Simulation summary

HSE06 run on Bi₂HgF₈ [#12] finished: calculated least direct gap = 5.18 eV
HSE06 run on NaAg₂PS₄ [#23] finished: calculated least direct gap = 1.87 eV
GGA-PBE run on BaPtF4 [I4/mcm] finished: calculated least direct gap = 1.99 eV
HSE06 run on Rb₅SbO₄F₂ [#38] finished: calculated least direct gap = 4.70 eV